Calculated properties

Compound, System, Method, Remark, "NH2 binding energy (positive = bound) vs. the free radical, charge state 0 before and after [eV]", NH2 removal energy to a free NH2 radical with E_F at the germanium valence-band maximum [eV], "Energy released on binding a free NH2 radical, Fermi level at the middle of the Ge band gap [eV]", "E_b (>0 bound, free NH2 radical reference) with E_F at the CBM of Ge [eV]"
"Ge_2O≡Ge• dangling bond with added NH2, near the GeO2/Ge(001) interface", 0.8 Å from interface 1 on the Ge side, HSE06, "one site in one model; the site was built around H, so may be tight; a lower structure may be missing; the passivant also bonds to other atoms; its depth differs with its charge; not checked against measurements", 3.29, 3.29, 3.21, 2.88